crystal, symmetry, case, method, remark, result
CoCu2Al4, Cm, "(010) surface, 6.9 Å film", EAM (force field), -, γ_surf 1.43 J/m²
trigonal In3B3P5As, P3m1, "Ge(In) (site 2 of 3), sublattice concentration 1/9", DFT-LDA, -, mean density of states in a window of roughly ±0.4 eV centred on EF 0.203 states/eV per atom
SrCeN2, R-3m, "(11-20) surface, 10.8 Å film", r2SCAN meta-GGA, -, calculated VBM–CBM gap 1.13 eV
YLuO3, R-3, -, HISS, -, calculated VBM–CBM gap 6.87 eV
In2Al2AsSb3, P1, "(010) surface, 8.8 Å film", HSE12s, -, calculated VBM–CBM gap 1.33 eV
(11-20) hexagonal BiAuSr surface, P63mc, d_slab = 7.2 Å, HSE06 hybrid DFT, -, calculated VBM–CBM gap 0.20 eV
(010) orthorhombic Cu3NiPt surface, Imm2, d_slab = 7.0 Å, DFT (PBEsol), -, γ_surf 2.05 J/m²
LaHI2, Cmcm, -, B3LYP, -, calculated VBM–CBM gap 4.58 eV
trigonal Al2Ta4CN, P-3m1, "neutral V(N), 32-atom supercell, referenced to the pure elements", r²SCAN-L, doubtful: it includes the strain energy of another functional's geometry, formation energy 2.09 eV
orthorhombic CuRh6Mg5, Immm, -, HSE06 hybrid DFT, -, calculated VBM–CBM gap 0.00 eV
(100) tetragonal PtRh3 surface, I4/mmm, d_slab = 9.5 Å, r2SCAN meta-GGA, -, average nearest-neighbour interatomic distance 2.658 Å; film thickness measured between the outermost atomic centers 7.595 Å; smallest interatomic separation 2.632 Å
triclinic ordered Cd0.5Zn0.5Te, P1, "neutral V(Cd) (site 4 of 4), 32-atom supercell", r2SCAN meta-GGA, -, average outward relaxation of the first-neighbor shell around the defect -0.199 Å; maximum host-atom displacement 0.227 Å
cubic Ta4Ba3O12, Im-3m, "S(O), 8.33% S-doped", DFT-LDA, -, mean density of states in a window of roughly ±0.4 eV centred on EF 0.202 states/eV per atom
trigonal VMo3S6Se2, P3m1, "neutral S(Se) (site 1 of 2), 36-atom supercell", PBEsol+DMFT, -, max. long-lived d moment (PM state) 0.526 μ_B; largest equal-time local magnetic moment of any d shell 1.829 μ_B
(10-10) hexagonal NiMg surface, P63/mmc, d_slab = 12.9 Å, HSE06 hybrid DFT, -, calculated VBM–CBM gap 0.00 eV
monoclinic CdZnBaCs2S4, Cm, -, optB88-vdW, -, calculated VBM–CBM gap 1.92 eV